Computed values

Within DFT-PBEsol, orthorhombic Zn3AuLa2 (space group No. 25) is found to have a calculated energy band gap of 0.00 eV.